{"formula": "BaLa2MnSeS4", "sg": "I4/mcm", "case": "wavelength: 193", "xc": "HSE06 with independent particles", "HSE06 absorption coefficient at 193 nm [per μm]": 120.53, "ion-clamped IPA dielectric constant computed on HSE06 bands": 6.09}
{"formula": "Bi₈SiF₆", "sg": "P422", "case": "wavelength: 193", "xc": "HSE06 with independent particles", "HSE06 absorption coefficient at 193 nm [per μm]": 120.14, "ion-clamped IPA dielectric constant computed on HSE06 bands": 10.40}
{"formula": "MoO₃", "sg": "Pbcm", "case": "wavelength: 193", "measured": "MoO3 (Pnma): electronic permittivity = 5.7", "xc": "HSE06 with independent particles", "HSE06 absorption coefficient at 193 nm [per μm]": 120.32, "ion-clamped IPA dielectric constant computed on HSE06 bands": 5.18, "HSE06 Abbe number": 16.2}
{"formula": "Ba2CaZn2As2F4", "sg": "I4/mmm", "case": "wavelength: 193", "xc": "HSE06 with independent particles", "HSE06 absorption coefficient at 193 nm [per μm]": 122.73, "ion-clamped IPA dielectric constant computed on HSE06 bands": 5.83}
{"formula": "Mg₂Pd₃O₈", "sg": "C2/m", "case": "wavelength: 193", "xc": "HSE06 with independent particles", "HSE06 absorption coefficient at 193 nm [per μm]": 130.26, "ion-clamped IPA dielectric constant computed on HSE06 bands": 5.97, "HSE06 Abbe number": 9.7}
{"formula": "CrTiNbO₆", "sg": "P312", "case": "wavelength: 193", "xc": "HSE06 with independent particles", "HSE06 absorption coefficient at 193 nm [per μm]": 94.70, "ion-clamped IPA dielectric constant computed on HSE06 bands": 5.61, "HSE06 Abbe number": 15.2}
{"formula": "ZrOS", "sg": "P213", "case": "wavelength: 193", "xc": "HSE06 with independent particles", "HSE06 absorption coefficient at 193 nm [per μm]": 115.12, "ion-clamped IPA dielectric constant computed on HSE06 bands": 6.31, "HSE06 Abbe number": 18.7}
{"formula": "FeCrWO₆", "sg": "P312", "case": "wavelength: 193", "xc": "HSE06 with independent particles", "HSE06 absorption coefficient at 193 nm [per μm]": 91.85, "ion-clamped IPA dielectric constant computed on HSE06 bands": 6.12}
{"formula": "PbGd₂S₄", "sg": "I4̄2d", "case": "wavelength: 193", "xc": "HSE06 with independent particles", "HSE06 absorption coefficient at 193 nm [per μm]": 157.04, "ion-clamped IPA dielectric constant computed on HSE06 bands": 7.99, "HSE06 Abbe number": 10.2}
{"formula": "ZnAl₂Te₄", "sg": "I4̄2m", "case": "wavelength: 193", "xc": "HSE06 with independent particles", "HSE06 absorption coefficient at 193 nm [per μm]": 157.75, "ion-clamped IPA dielectric constant computed on HSE06 bands": 6.96}
{"formula": "spinel MnRh₂O₄", "case": "wavelength: 193", "xc": "HSE06 with independent particles", "HSE06 absorption coefficient at 193 nm [per μm]": 42.96, "ion-clamped IPA dielectric constant computed on HSE06 bands": 5.46}
{"formula": "RuSi₇", "sg": "R3̄", "case": "wavelength: 193", "xc": "HSE06 with independent particles", "HSE06 absorption coefficient at 193 nm [per μm]": 194.24, "ion-clamped IPA dielectric constant computed on HSE06 bands": 22.61}
{"formula": "AgMgF5", "sg": "C2/c", "case": "wavelength: 193", "xc": "HSE06 with independent particles", "HSE06 absorption coefficient at 193 nm [per μm]": 67.60, "ion-clamped IPA dielectric constant computed on HSE06 bands": 2.70, "HSE06 Abbe number": 13.6}
{"formula": "Zr₃TiO₄S₄", "sg": "P4mm", "case": "wavelength: 193", "xc": "HSE06 with independent particles", "HSE06 absorption coefficient at 193 nm [per μm]": 133.56, "ion-clamped IPA dielectric constant computed on HSE06 bands": 9.35}
{"formula": "BaLa₂MnTeS₄", "sg": "I4/mcm", "case": "wavelength: 193", "xc": "HSE06 with independent particles", "HSE06 absorption coefficient at 193 nm [per μm]": 118.98, "ion-clamped IPA dielectric constant computed on HSE06 bands": 6.38}
{"formula": "CsGe₈H", "sg": "P2₁/m", "case": "wavelength: 193", "xc": "HSE06 with independent particles", "HSE06 absorption coefficient at 193 nm [per μm]": 156.61, "ion-clamped IPA dielectric constant computed on HSE06 bands": 11.92}
{"formula": "ScNbO₄", "sg": "P2₁", "case": "wavelength: 193", "xc": "HSE06 with independent particles", "HSE06 absorption coefficient at 193 nm [per μm]": 83.17, "ion-clamped IPA dielectric constant computed on HSE06 bands": 4.48, "HSE06 Abbe number": 27.3}
{"formula": "Li₃ScAt₆", "sg": "C2/m", "case": "wavelength: 193", "xc": "HSE06 with independent particles", "HSE06 absorption coefficient at 193 nm [per μm]": 82.74, "ion-clamped IPA dielectric constant computed on HSE06 bands": 5.12, "HSE06 Abbe number": 8.6}
{"formula": "Li₃LaAt₆", "sg": "C2/m", "case": "wavelength: 193", "xc": "HSE06 with independent particles", "HSE06 absorption coefficient at 193 nm [per μm]": 101.52, "ion-clamped IPA dielectric constant computed on HSE06 bands": 4.75, "HSE06 Abbe number": 14.5}
{"formula": "wurtzite ZnS", "sg": "P6₃mc", "case": "wavelength: 193", "measured": "ZnS (cubic, F-43m): electronic permittivity = 5.13", "xc": "HSE06 with independent particles", "HSE06 absorption coefficient at 193 nm [per μm]": 91.00, "ion-clamped IPA dielectric constant computed on HSE06 bands": 4.93, "HSE06 Abbe number": 20.4}
{"formula": "Mn₃NbO₈", "sg": "P1", "case": "wavelength: 193", "xc": "HSE06 with independent particles", "HSE06 absorption coefficient at 193 nm [per μm]": 110.60, "ion-clamped IPA dielectric constant computed on HSE06 bands": 6.15}
{"formula": "Mn₃TaO₈", "sg": "P1", "case": "wavelength: 193", "xc": "HSE06 with independent particles", "HSE06 absorption coefficient at 193 nm [per μm]": 99.63, "ion-clamped IPA dielectric constant computed on HSE06 bands": 5.92}
{"formula": "LuBi₃O₆", "sg": "P2₁/c", "case": "wavelength: 193", "xc": "HSE06 with independent particles", "HSE06 absorption coefficient at 193 nm [per μm]": 89.22, "ion-clamped IPA dielectric constant computed on HSE06 bands": 5.36, "HSE06 Abbe number": 18.2}
{"formula": "Pb₂CdMn₂Se₃Br₄", "sg": "C2/m", "case": "wavelength: 193", "xc": "HSE06 with independent particles", "HSE06 absorption coefficient at 193 nm [per μm]": 123.39, "ion-clamped IPA dielectric constant computed on HSE06 bands": 6.15, "HSE06 Abbe number": 10.9}